Calculated properties

## bare rutile SnO2(110), ordered monolayer of the carboxylic acid C3H6O2 (R-COOH → RCOO* + H*, R = ethyl, H* on a surface anion), 2.33 molecules per nm², 1 per cell
rev-vdW-DF2 results
remark: this kind of calculation missed its lab check; sensitive to the slab's thickness
SAM thickness (uncoated surface's top atom to molecules' top atom, H atoms excluded): 3.2 angstrom

## the aqueous cleavage of the Al-P bond of AlCl2(H2O)-PH2 (a cluster model of AlP) by OH⁻, 3 further explicit waters, etchant at 1 mol/L, an alternative to the lowest path found, hydrolysis
DLPNO-CCSD(T)/CBS//B3LYP-D4 plus ωB97M-V/SMD solvation results
remark: this method missed its lab check; the metal has fewer neighbors than in many solids, so may react far more easily than its film; the metal may hold too few waters; ωB97M-V's barriers on metals are below measured ones
activation free energy at 25 °C (largest rise from the reactants or any earlier minimum): 55.3 kJ/mol

## In-Zn-O in the amorphous phase (In:Zn at. ratio 1:5), O atom (bonded to 1 In and 3 Zn; 2.78 Å from the defect) at interstitial H (charge -1; as a hydroxyl; nearest metals Zn at 2.5 Å, Zn at 2.5 Å, Zn at 2.6 Å, Zn at 2.7 Å and In at 2.9 Å)
r2SCAN meta-GGA results
remark: not checked against measurements; a learned potential made the glass; it may ionize in a larger cell; metals trap two of the electrons, and in HSE06 such forms are almost never as stable as charge +1; includes a lasting rearrangement of the glass; without the cell's charged background, about 0.2 eV higher per unit of positive charge; with the core hole its sign may differ
ΔE$_{B}$(O 1s, initial state) with respect to the pristine-film O average: 0.15 eV
O 1s binding energy shift without final-state effects, relative to the same atom in the absence of the defect: 0.04 eV

## dissociation step *Zn(C$_{2}$H$_{5}$)$_{2}$ → *Zn(C$_{2}$H$_{5}$) + *C$_{2}$H$_{5}$ on F/Ru(0001) with 11.8 F atoms per nm² already on the surface, surface cell area 1.02 nm²
rev-vdW-DF2 results
remark: this method missed its lab check on clean surfaces' barriers; only an estimate, as no saddle converged; a reactant or product has no intact minimum
apparent activation barrier, referenced to the gas-phase reactant: -1.86 eV